{"compound": "Ag2S", "space_group": "Cmcm", "method": "DFT-r2SCAN", "remark": "doubtful: it relaxed to a cell whose proportions differ from the given one's by over 8%", "formation energy [eV/atom]": -0.14, "expt.": "Ag2S (α, orthorhombic, P21/c): formation enthalpy = -32.6 kJ/mol (298 K)"}
{"compound": "ordered Mg0.25Cd0.25Zn0.5O", "space_group": "#156", "system": "neutral H_i, supercell size: 48 atoms, reference: pure elements", "method": "MACE-MPA-0+D3(BJ) (machine-learned potential)", "formation energy [eV]": 0.60}
{"compound": "ordered CdS0.75Se0.25", "space_group": "#156", "system": "neutral V_S (site 3 of 3), 32-atom host supercell", "method": "DFT-PBEsol", "mean outward shift of the defect site's first shell of neighbours [Å]": -0.218, "largest shift of a host atom [Å]": 0.738}
{"compound": "Hf2NiPtGe2", "space_group": "#115", "method": "PET-OMat-S (machine-learned potential)", "volume [Å³/atom]": 18.2}